Simulation summary

According to r2SCAN, CaY2Al6 in P6/mmm has a distance between nearest aluminum atoms of 2.60 Å, a NN Y–Al separation of 3.18 Å and a NN Ca–Al separation of 3.19 Å.
At the r2SCAN shifted to the HSE06 gap level, orthorhombic Cu1 Pa1 S3 Tl1 in Cmcm, #63 shows a RI at 589 nm (along a) of 2.75, a refractive index n$_b$ at 589 nm of 2.49 and a n$_c$(589 nm) of 2.72.
According to r2SCAN, rhombohedral F6 Sn1 Tc1 in R$\bar{3}$, #148 has a principal component of the electric field gradient at the tin site of -1.92 ×10²¹ V/m², an asymmetry parameter of the electric field gradient at Sn of 0.00, a principal component of the electric field gradient at the technetium site of -0.87 ×10²¹ V/m², an asymmetry parameter of the electric field gradient at Tc of 0.00, a Tc quadrupolar coupling constant C$_Q$ (absolute value) of 2.70 MHz and a max. NQR freq. (Tc) of 0.451 MHz.
According to r2SCAN, trigonal Be2 Co3 Ge1 in P$\bar{3}$m1, #164 has a Ge quadrupolar coupling constant C$_Q$ (absolute value) of 1.91 MHz and a max. NQR freq. (Ge) of 0.318 MHz.